DFT results

Crystal; Space group; observed; Functional; Result
Sn₂NaSb₂; R-3m; -; r²SCAN+rVV10; ΔEf -0.20 eV/atom
VNa₃Br₆; C2; -; r²SCAN+U+rVV10; ΘCW 0.082 K
RbCr4O8; I4/m; -; r²SCAN+U; net spin moment 0.69 μB per atom
CrBr2; C2/m; density = 4.36 g/cm³ (monoclinic); r²SCAN+U+rVV10; "elastic shear modulus 10.5 GPa; elastic modulus 26.9 GPa; Poisson's ratio 0.28; density 4.39 g/cm^3; incompressibility K 17.3 GPa; universal anisotropy factor AU 2.7"
Sc3CuGa3; C2/m; -; r²SCAN; "dNN(Cu–Ga) 2.39 angstrom; Ga–Ga nearest-neighbor distance 2.50 angstrom; dNN(Sc–Ga) 2.83 angstrom"
HgCs₂OH; P2₁/m; -; r²SCAN+rVV10; "L* 50; redness (a*) 13; b* coordinate in CIELAB colour space 44; C*ab 46"
Sc5Rh6Al; Immm; -; r²SCAN; "3d orbital population per Sc atom (occupied states) 1.8; centre of gravity of the occupied Sc 3d states with respect to the Fermi energy -2.84 eV; 4d orbital population per Rh atom (occupied states) 8.4; centre of gravity of the occupied Rh 4d states with respect to the Fermi energy -3.00 eV; 3p orbital population per Al atom (occupied states) 2.3; centre of gravity of the occupied Al 3p states with respect to the Fermi energy -3.58 eV"
cubic perovskite cesium manganese fluoride; -; -; r²SCAN+U; K0 68 GPa